BaRu2BP (I4mm) by r2SCAN → electrons per atom (filled shells, Ba 5p) 6.0, band centre from the Fermi level (filled shells, Ba 5p) -13.78 eV, electrons per atom (filled shells, Ru 4d) 7.5, band centre from the Fermi level (filled shells, Ru 4d) -2.84 eV, electrons per atom (filled shells, B 2p) 2.4, band centre from the Fermi level (filled shells, B 2p) -3.34 eV
orthorhombic ZrIrP (Pnma) by r2SCAN → absorption of a small sphere in water (400 to 700 nm) 9.8 μm²/μm³, absorption of a small sphere in water (700 to 1350 nm) 2.4 μm²/μm³
monoclinic Hf5Ti2In5 (C2/m) by r2SCAN → states at the Fermi level per eV per atom of its element (Hf 5d) 0.55, states at the Fermi level per eV per atom of its element (Ti 3d) 0.90, states at the Fermi level per eV per atom of its element (In 5s) 0.017, states at the Fermi level per eV per atom of its element (In 5p) 0.16
monoclinic YAg2SnCl8 (P2/m) by r2SCAN+rVV10 → formation energy -1.47 eV per atom